Nb9Mo7 (Pm-3m), W replacing Nb (W_Nb) (next to 8 Nb), substitution level 1/18 / r²SCAN+SOC / density of states within about 0.4 eV of the Fermi level 0.686 states/eV per atom
MgPd2Cu (Fm-3m), (110)-oriented surface, 4.3-Å-thick slab / DFT (r2SCAN) / work function 4.30 eV
Nb4AlC2P (P-6m2) / DFT (PBEsol) / density of states within about 0.4 eV of the Fermi level 0.373 states/eV per atom
W5Ag3 (Immm), (100)-oriented surface, 8.3-Å-thick slab / hybrid DFT (HSE06) / density of states within about 0.2 eV of the Fermi level 0.603 states/eV per atom
Li3UO4 (I4/mmm), (100) surface, 6.7 Å film / DFT (PBEsol) / net magnetic moment 0.12 μB/atom
Pb5S2I6 (C2/m), 2D form, 2 monolayers / rVV10 / calculated band gap 1.83 eV; vs expt.: bulk Pb5S2I6 (C2/m): optical gap 2.0 eV (approximate value, reflection spectra)
InMnI3, thin film exposing the (110) face, slab thickness of about 8 Å, indexed in the ordered cell, I atoms nearest the surface replaced with Br / HSE12 / ionization energy 6.49 eV
Cd5HgS4Te2 (P1), neutral S vacancy (V_S) (site 4 of 4), supercell of 24 atoms / hybrid DFT (HSE06) / calculated widest gap near the Fermi level 1.439 eV / calculated gap between filled and empty levels 1.439 eV
Nb3Ni2 (I4/mmm), (110) surface, 9.0 Å film / AM05 / work function 3.88 eV
La6Co2N (C2/m), (010)-oriented surface, 5.7-Å-thick slab / DFT (PBEsol) / work function 2.57 eV
Ta5Nb4Pt (P4/mmm) / vdW-DF-cx / density of states within about 0.2 eV of the Fermi level 1.090 states/eV per atom
CaPd4In2, (100) film, about 8 Å thick (on the ordered crystal's own axes) / DFT-LDA / calculated band gap 0.00 eV
IrGe4 (P3_121) / DFT-LDA / density of states within about 0.4 eV of the Fermi level 0.240 states/eV per atom
Y2AgSe (Cmcm), (001)-oriented surface, 4.1-Å-thick slab / DFT (PBEsol) / surface energy 1.13 J/m2
Mg4In5Ga (P-1) / DFT (r2SCAN) / formation energy -0.09 eV/atom
CsClF2 (Pnnm), (010) surface, 7.6 Å film / SCAN+rVV10 (remark: doubtful: it includes the strain energy of another functional's geometry) / surface energy 0.13 J/m2